Calculated properties

DFT (r2SCAN) gives Zr_La-Va_O in A-lanthanum(III) oxide (+1 charge state, on the 6-fold coordinated O site (O–La = 2.73 Å)) (remark: such values missed their lab check, which had only other elements) an initial-state La 3d binding-energy shift from the perfect crystal (one atom 3.0 Å from the defect's centre) of 0.01 eV, an initial-state La 3d binding-energy shift from the perfect crystal (one atom 3.1 Å from the defect's centre, the lower in value of 2 sorts there) of 0.05 eV, an initial-state La 3d binding-energy shift from the perfect crystal (one atom 3.1 Å from the defect's centre, the higher in value of 2 sorts there) of 0.11 eV, an initial-state La 3d binding-energy shift from the perfect crystal (one atom 3.2 Å from the defect's centre) of -0.03 eV, an initial-state La 3d binding-energy shift from the perfect crystal (one atom 4.0 Å from the defect's centre) of 0.27 eV and an initial-state La 3d binding-energy shift from the perfect crystal (one atom 4.2 Å from the defect's centre) of 0.21 eV.